[DFT (r2SCAN)] Ti solute in the Σ19 (331)/[1-10] symmetrical tilt grain boundary of fcc Cu, substituting on the most open Cu site, one solute atom per 1.11 nm² (remark: this method missed its lab check): segregation energy from a substitutional site in bulk Cu (negative if bound) = -0.22 eV